According to CHGNet 0.3.0 (machine-learned potential), RbNbF3 (Pm-3m) (+1.2% uniaxial strain along [110]) has a volume per atom of 17.5 Å3/atom.